First-principles data

HSE06-D3(BJ)//r2SCAN+rVV10 predicts that the etch step *AlCl + HCl(g) → *AlCl-Cl + H (on 1 Cl) (HCl splitting its H-Cl bond; once the site has reacted with 1 HCl) on adsorbate-free amorphous Al2O3 (Al site with starting neighbours O 1.71 Å, O 1.79 Å, O 1.82 Å, Cl 2.11 Å, cell area 1.11 nm²) (remark: not checked against measurements; one patch of a glass that a learned potential made; other bonds change too; the product isn't quite the equation's) has a product energy minus the sum of the isolated reactant energies of -0.42 eV. r2SCAN+rVV10//rev-vdW-DF2 predicts that MoI4* + Si* → MoI3* + SiI* on Si-terminated Mo3Si(110) with a Si precoverage of 17.7 per nm² (supercell area of 1.35 nm²) (remark: this method puts whole depositions too far uphill; the surface itself rearranges; the search may have missed a lower arrangement of the layer) has an energy change of the surface reaction, each species adsorbed on its own of -1.60 eV. r2SCAN+rVV10//rev-vdW-DF2 predicts that the dissociation of adsorbed O2 into 2 O adatoms on Ir(111) at a Cp coverage of 1.9 nm⁻² (supercell area of 1.61 nm²) (remark: not checked against measurements; an adsorbed state may be short-lived; the layer has a lower arrangement that the search missed) has an energy change of the surface reaction, each species adsorbed on its own of -2.50 eV. rev-vdW-DF2 predicts that the decomposition of chemisorbed or physisorbed CH3CH2CH2CH2 to surface-bound CH3CH2CH2CH and H on Co/Si-terminated CoSi2(110) (remark: not checked against measurements) has an energy change of the surface reaction, each species adsorbed on its own of 0.00 eV. RPBE//r2SCAN+rVV10 gives the reaction SiH2* → SiH* + H* (decomposition of an adsorbed fragment; the group's H moves to a surface Ge atom that is bonded to its site) bridging neighbouring atoms of two dimers in one row (Ge and Ge) on otherwise clean 2×1-reconstructed Ge(001) under an in-plane strain of −3.0% (2.41 nm² supercell) (remark: not checked against measurements; a state with two lone dangling bonds may have a lower, spin-polarized form) a reaction energy of 0.58 eV. HSE06-D3(BJ)//r2SCAN+rVV10 with a CCSD(T) cluster correction predicts that the etch step (*O)SiF3 + HCl(g) + NH3(g) → *OH + NH3(g) + SiClF3(g) (HCl breaking the last Si-O back bond, with NH3 as the proton's relay; once the site has reacted with 1 HF) on geminal-silanol-terminated α-quartz SiO2(0001) (9.7 OH nm⁻²) (cell area 1.44 nm²) (remark: not checked against measurements) has a reaction energy from separated reactants to separated products of 0.36 eV, a reaction energy from separated reactants to adsorbed products of -0.03 eV and a total desorption energy of the two gaseous products of 0.39 eV. r2SCAN+rVV10 gives the reaction Ge2H6(g) → Ge2H5* + H* (dissociative adsorption) at facing atoms of two dimer rows (bare Si and bare Si) on (2×1) reconstruction of clean Si(001) (cell area 2.36 nm²) (remark: not checked against measurements; a state with two lone dangling bonds may have a lower, spin-polarized form) an E_rxn of the product vs. separated reactants of -2.63 eV. rev-vdW-DF2 on r2SCAN+rVV10 geometries gives the reaction La-O + H2S → La-SH + H-O of one molecule with one La-O bond in La2Si2O7 (amorphous) (one typical site with d(La–O) = 2.43 Å, CN(attacked La) = 6 O, CN(leaving O) = 1 Si + 2 La, angles at O = 116° and 136° to this bond) (remark: the same calculation in r2SCAN+rVV10 missed its lab check on reaction energies; a learned potential made the glass; other bonds change too; the search is unsure in glasses with a metal; the attacked bond doesn't fully break) an energy change on reaction, starting from the free gas and the gas-free glass (negative when favoured) of 1.40 eV. rev-vdW-DF2 gives the elementary step Al(C2H5)3Cl* → Al(C2H5)3* + Cl* on the Al/Cu-terminated θ-CuAl2(101) surface (remark: this method puts whole depositions too far uphill) an energy change of the surface reaction, each species adsorbed on its own of -0.34 eV. r2SCAN+rVV10//rev-vdW-DF2 predicts that the reaction HI* → H* + I* on Rh(111) precovered with 1.9 (Cp) per nm² (supercell area of 1.57 nm²) (remark: not checked against measurements; the slab's lower magnetic state isn't used) has an energy change of the surface reaction, each species adsorbed on its own of -2.32 eV. RPBE//rev-vdW-DF2 gives the carbon-depositing step CH3C* → CH3* + C* on mixed aluminum/ruthenium-terminated RuAl(110) (remark: not checked against measurements) an energy change of the surface reaction, each species adsorbed on its own of 0.73 eV. optB88-vdW//rev-vdW-DF2 predicts that the reaction NiCl2* → NiCl* + Cl* on Ni(111) (remark: this method puts whole depositions too far uphill) has an energy change of the surface reaction, each species adsorbed on its own of 0.14 eV. optB88-vdW//rev-vdW-DF2 gives the loss of one O atom from adsorbed CCHCHO to the Pt(111) surface, leaving CHCHC* and O* (remark: not checked against measurements) an energy change of the surface reaction, each species adsorbed on its own of 0.93 eV. rev-vdW-DF2 gives the reaction Hf(NH3)Cp2* → Hf(NH3)(Cp)* + (Cp)* on Hf/N-terminated HfN(100) (remark: this method puts whole depositions too far uphill) an energy change of the surface reaction, each species adsorbed on its own of 0.18 eV. PBE0-D3(BJ) on r2SCAN+rVV10 geometries predicts that the reaction Hf-O + CH3OH → Hf-OCH3 + H-O of one molecule with one Hf-O bond in HfSiO4 (amorphous) (one typical site with d(Hf–O) = 2.19 Å, CN(attacked Hf) = 7 O, CN(leaving O) = 1 Si + 2 Hf, angles at O = 87° and 136° to this bond) (remark: the same calculation in r2SCAN+rVV10 missed its lab check on reaction energies; a learned potential made the glass; other bonds change too; the search is unsure in glasses with a metal; the attacked bond doesn't fully break) has an energy change on reaction, starting from the free gas and the gas-free glass (negative when favoured) of 0.36 eV. ωB97M-V//r2SCAN+rVV10 gives the ligand transfer F* + AlCl(CH3)2 → Cl* + AlF(CH3)2, which hands Cl to a top Zn atom (originally bonded to 5 F; already with 1 Cl in place of as many F) on (110) facet of ZnF2 (1.65 nm² supercell) (remark: not checked against measurements) a reaction energy from the separated reactants to the separated products, in the surface's lowest form found of -0.48 eV. rev-vdW-DF2//r2SCAN+rVV10 predicts that the ligand transfer F* + GeCl4 → Cl* + GeFCl3, which hands Cl to a top Ga atom (originally bonded to 5 F) on GaF3(01-12) surface at its five-coordinated site (2.01 nm² supercell) (remark: not checked against measurements; the ligand ends on another atom) has a ΔE_rxn from the most strongly bound state found to the separated products of 0.98 eV. rev-vdW-DF2 predicts that the transfer of one phosphorus atom from adsorbed MoP(PF3)2 to the Mo/N-terminated β-Mo2N(001) surface to leave adsorbed Mo(PF3)2 (remark: this method puts whole depositions too far uphill) has an energy change of the surface reaction, each species adsorbed on its own of -0.29 eV. RPBE//rev-vdW-DF2 predicts that the reaction Al(C2H5)(acac)* → Al(C2H5)* + acac* on Al/Cu-terminated η2-CuAl(001) (axes b < c < a) (acac: acetylacetonate) (remark: this method puts whole depositions too far uphill) has an energy change of the surface reaction, each species adsorbed on its own of 0.59 eV. optB88-vdW//rev-vdW-DF2 predicts that the reaction SiI* → I* + Si* on Si/Ti-terminated Ti5Si3(0001) (remark: not checked against measurements; the program warned about an electronic state) has an energy change of the surface reaction, each species adsorbed on its own of -1.38 eV. rev-vdW-DF2 on r2SCAN+rVV10 geometries gives the reaction Si-H + HCl → Si-Cl + H2 of one molecule with one Si-H bond in non-crystalline SiCN hydrogenated to 21 at.% H (cell formula Si46N32C26H28) (lowest value found among bonds of this type) (remark: the same calculation in r2SCAN+rVV10 missed its lab check on reaction energies; the glass is a bond-switching model; this glass's gap and easiest reactions may be those of defects) an E(reacted glass) + E(gas-phase by-product) − E(pristine glass) − E(gas-phase reactant) of -1.15 eV. rev-vdW-DF2 predicts that the reaction OH* → H* + O* on Si-terminated HfSi(210) (axes b < c < a) (remark: not checked against measurements) has an energy change of the surface reaction, each species adsorbed on its own of -0.73 eV. rev-vdW-DF2 gives the reaction W(C2H5)Cl5* + H* → WCl5* + C2H6* on the W(110) surface (remark: this method puts whole depositions too far uphill) an energy change of the surface reaction, each species adsorbed on its own of -2.85 eV. r2SCAN+rVV10 gives the reaction Si-C + HCl → Si-Cl + H-C of one molecule with one Si-C bond in amorphous SiOCN containing 11 atomic percent hydrogen (modeled as Si40O40N18C10H14) (at one 1.98 Å bond picked for a low product, with the attacked Si bonded to 2 O, 1 N and 1 C, and the leaving C to 2 H and 2 Si at angles of 97°, 109° and 140° to the bond) (remark: this method missed its lab check on reaction energies; the glass is a bond-switching model) an energy change on reaction, starting from the free gas and the gas-free glass (negative when favoured) of -2.77 eV.